DFT results

SrHfO3 in the hexagonal 4H structure, stress-free by PBEsol (remark: not checked against measurements; the 4H hexagonal cell's phonons weren't tested) -> energy relative to perovskite 622.6 meV per formula unit
LaInO3 in the hexagonal 4H structure, stress-free by PBEsol (remark: not checked against measurements; the 4H hexagonal cell is probably only metastable; the 4H hexagonal cell's phonons weren't tested) -> energy relative to perovskite 487.5 meV per formula unit
ilmenite-type DyAlO3, stress-free by r²SCAN+rVV10 (remark: not checked against measurements; the ilmenite-type cell's phonons weren't tested) -> energy relative to perovskite 1032.7 meV per formula unit
LaScO3 in the hexagonal 4H structure, stress-free by r²SCAN+rVV10 (remark: not checked against measurements; the 4H hexagonal cell's phonons weren't tested) -> energy relative to perovskite 638.3 meV per formula unit
LaAlO3 crystallizing in the ilmenite structure type, stress-free by r²SCAN+rVV10 (remark: not checked against measurements; the ilmenite-type cell is probably only metastable; the ilmenite-type cell's phonons weren't tested) -> energy relative to perovskite 1627.4 meV per formula unit
PbHfO3 in the hexagonal 4H structure, stress-free by r²SCAN+rVV10 (remark: not checked against measurements; the 4H hexagonal cell's phonons weren't tested) -> energy relative to perovskite 484.2 meV per formula unit
LaYbO3 in the hexagonal 4H structure, stress-free by PBEsol (remark: not checked against measurements; the 4H hexagonal cell is probably only metastable; the 4H hexagonal cell's phonons weren't tested) -> energy relative to perovskite 592.0 meV per formula unit
4H hexagonal NdAlO3, stress-free by r²SCAN+rVV10 (remark: not checked against measurements; the 4H hexagonal cell's phonons weren't tested) -> energy relative to perovskite 484.0 meV per formula unit